{"compound": "Sr2Pd3Pt", "space_group": "R-3m, No. 166", "method": "AM05", "D(E) averaged from about 0.4 eV below to about 0.4 eV above E_F [states/eV per atom]": 0.497}